rhombohedral Cd3MgS2Se2 (space group R3m), using the MgPb3S2Se2 cell parameters | HSEsol | computed Eg (direct) 1.290 eV